DFT results

- GaAs (F-43m, no. 216), substitutional Bi on the As site at the As core of the undissociated 60° dislocation, Burgers vector 1/2⟨110⟩, line along ⟨110⟩, glide plane (111), core structure: glide set, with a 5/7 ring and a single period, one defect per 16.0 Å of line: dielectric-dependent r2SCAN hybrid on r2SCAN geometries (remark: the same calculation in r2SCAN missed its lab check in Si) binding energy to the dislocation (positive if they attract, charge 0) 0.56 eV
- SiC (F-43m, no. 216), Mg substituting for Si at the Si core of a 30° Shockley partial, Burgers vector 1/6⟨112⟩, line along ⟨110⟩, glide plane (111), core structure: glide set, with its core atoms paired along the line, one defect per 12.3 Å of line: HSE06 on r2SCAN geometries (remark: the same calculation in r2SCAN missed its lab check in Si) binding energy to the dislocation (positive if they attract, Fermi level 0.77 eV above the valence band) 2.94 eV, binding energy to the dislocation (positive if they attract, Fermi level 2.23 eV above the valence band) 0.96 eV
- Si (Fd-3m, no. 227), Pd_i at the core of the undissociated 60° dislocation, Burgers vector 1/2⟨110⟩, line along ⟨110⟩, glide plane (111), core structure: glide set, with a 5/7 ring and its core atoms paired along the line, one defect per 15.4 Å of line: HSE06 on r2SCAN geometries (remark: the same calculation in r2SCAN missed its lab check) binding energy to the dislocation (positive if they attract, charge 0) 0.96 eV
- Nb (Im-3m, no. 229), Y_Nb at the 1/2⟨111⟩ edge dislocation, b = 1/2⟨111⟩, line direction ⟨112⟩, slip plane (110), defect spacing of 8.0 Å along the line: RPBE on PBEsol geometries (remark: the same calculation in r2SCAN missed its lab check in other metals) binding energy to the dislocation (positive if they attract) 1.13 eV